DFT results

r2SCAN run on H_O in low-density a-InGaZnO4 (5.53 g/cm³), electron chemical potential at the CBM, 24 sampled sites that can bind excess electrons (remark: a learned potential made the glass; not checked against measurements) finished: fraction of sites with stable charge state +1 = 100 %
HSE06 on r²SCAN geometries run on amorphous Ga-Zn-O with Ga:Zn = 5:1, O atom (bonded to 3 Ga; 2.31 Å from the defect) at an O vacancy (charge +2; the missing O was bonded to 4 Ga; nearest metals Ga at 1.9 Å, Ga at 2.1 Å, Ga at 2.2 Å, Ga at 2.4 Å and Ga at 3.6 Å) (remark: such values missed their lab check; a learned potential made the glass) finished: ¹⁷O QCC (C_Q) = 6.60 MHz
PBEsol on r²SCAN+rVV10 geometries run on zero-bias junction of FE Hf0.5Zr0.5O2(001) (Pca2_1) with O-terminated RuO2(100) on both sides, 8 cation planes thick, ordered alloy, rutile RuO2 strained to fit the film, abrupt single-domain model, polarization counted from cubic fluorite, polarized from bottom to top, with one O vacancy in the outermost layer at the top interface, one per 79 Å², neutral cell (remark: not checked against measurements; an energy is sensitive to spin; the film became distorted at an interface) finished: vacancy creation energy referred to O2 at 0 K, with no correction = 2.86 eV
ωB97M-V//ωB97X-D3(BJ) run on gaseous AlMe2(iPr), name: isopropyldimethylaluminium finished: change in cation energy upon geometry optimization from the neutral structure = -0.91 eV
RPBE//r²SCAN+rVV10 run on SiO2(101) surface (α-cristobalite) bearing 4.9 OH/nm² as single silanols, reaction O-Mo(NMe2)3* + H2O → O-Mo(NMe2)2(OH)* + HNMe2 (co-reactant's ligand exchange; following O-H* + Mo(NMe2)4 → O-Mo(NMe2)3* + HNMe2; the grafted Mo is bonded to one O of the surface), slab model with a 1.63 nm² lateral cell (remark: not checked against measurements; a structure isn't fully relaxed) finished: energy change from the separated reactants to the separated products, at the energetically preferred site found = -0.39 eV, reaction energy from separated reactants to adsorbed products, before desorption = -0.07 eV, desorption energy of the gaseous product = -0.04 eV
PBE0-D3(BJ)//ωB97X-D3(BJ) run on gas-phase dissociative electron attachment e⁻ + HNEtMe → NHEt + CH3⁻, parent molecule: ethylmethylamine (remark: not checked against measurements) finished: thermochemical threshold at 0 K = 3.40 eV
r2SCAN run on Ti5Si3 (P63/mcm), Au migration by the vacancy mechanism, on Ti's site, paired with a vacancy of Ti, rich limits set by the pure elements or spontaneous vacancies, ignoring other compounds (remark: this method missed its lab check; diffusion in real samples may be far faster) finished: Q with thermal equilibrium vacancies (Ti-rich limit) = 5.32 eV, Q with thermal equilibrium vacancies (Si-rich limit) = 4.02 eV
ωB97M(2)//PBE0-D3(BJ) run on gas-phase reaction GeCl3(NEt2) → GeCl3(NHEt) + C2H4 (remark: not checked against measurements) finished: ΔH^‡(298 K), single step = 300.2 kJ mol⁻¹
B3LYP-D4/C-PCM with no outer waters run on [Ga(CH3O3S)(H2O)5]2+ cation in aqueous media, octahedral, singlet, ligand bound by 1 sulfuryl O; ligand, in any protonation state: methanesulfonate finished: bond length from Ga to the ligand's sulfuryl O = 1.946 Å, distance from Ga to the nearest coordinated water oxygen = 1.987 angstrom, longest Ga–OH2 bond length = 2.014 angstrom
B2GP-PLYP-D3(BJ)//ωB97X-D3(BJ) run on e + FeCl → Fe+ + Cl- + e (ion-pair production, gas phase) (remark: not checked against measurements; a ground state's spin is unsure) finished: thermochemical threshold at 0 K = 7.68 eV
optB88-vdW//rev-vdW-DF2 run on the reaction CH2C(CH2)NH2* → CH2C(CH2)NH* + H* on Si-terminated NiSi2(111) (remark: not checked against measurements) finished: energy of reaction with all species adsorbed separately = -0.33 eV
ωB97M-V/SMD//B3LYP-D4 with no outer waters run on the aqueous conversion of [YF4(H2O)3]⁻ (distorted capped trigonal prismatic, singlet) to [YF4(H2O)]⁻ (trigonal bipyramidal, singlet), balanced by liquid water (remark: not checked against measurements) finished: ΔG⦵ at 25 °C = -6.2 kJ mol⁻¹
r²SCAN+rVV10 run on TiN(111), with a full layer of O in the places of the next N, after adsorbing 6.5 F per nm², reaction HF(g) → F(surface) + 1/2 H2(g), 0.93 nm² cell (remark: not checked against measurements; a rebuilt layer, which a real surface needn't reach) finished: avg. reaction energy, zero to current coverage = -1.00 eV
r²SCAN-D4//ωB97X-D3(BJ) run on gas-phase dissociative ionization e⁻ + Zr(SMe)4 → Zr(SMe)3 + SMe⁺ + 2 e⁻ (remark: not checked against measurements) finished: thermochemical threshold at 0 K = 12.65 eV
r²SCAN-D4//ωB97X-D3(BJ) run on process e⁻ + BF(OH)2 → BF(OH)⁻ + OH (DEA, gas phase) (remark: not checked against measurements) finished: thermochemical threshold at 0 K = 5.55 eV
r²SCAN+rVV10//rev-vdW-DF2 run on the reaction NbHCp2* → NbCp2* + H* on Si-terminated NbSi2(10-12) (remark: the same calculation in rev-vdW-DF2 missed its lab check; the surface itself rearranges; the barrier may be far too high, as the path may not begin at the reactant's lowest pose) finished: forward activation barrier from the adsorbed reactant = 0.88 eV